{"compound": "2H-MoSe2", "system": "Sn substituting for Mo", "method": "HSE06", "nearest-neighbor Sn-Se distance (charge state +1) [angstrom]": 2.64, "magnitude of the Sn displacement from its lattice site for defect charge +1 [angstrom]": 0.07, "nearest-neighbor Sn-Se distance (charge state 0) [angstrom]": 2.63, "magnitude of the Sn displacement from its lattice site for defect charge 0 [angstrom]": 0.06, "nearest-neighbor Sn-Se distance (charge state -1) [angstrom]": 2.61, "magnitude of the Sn displacement from its lattice site for defect charge -1 [angstrom]": 0.10}
{"compound": "wurtzite CdSe", "system": "Sn substituting for Cd", "method": "HSE06", "nearest-neighbor Sn-Se distance (charge state +1) [angstrom]": 2.68, "magnitude of the Sn displacement from its lattice site for defect charge +1 [angstrom]": 0.02}